{"formula": "W2Ir3Ru3", "sg": "P-3m1", "xc": "GGA-PBEsol", "elastic tensor component C33 [GPa]": 735.6, "elastic tensor component C44 [GPa]": 197.8, "Poisson's ratio from the Hill-averaged bulk and shear moduli": 0.249, "polycrystalline longitudinal elastic wave velocity vl [km/s]": 5.995, "transverse sound velocity vt of the polycrystalline aggregate [km/s]": 3.465, "Debye temperature ΘD from the average sound velocity [K]": 474.5}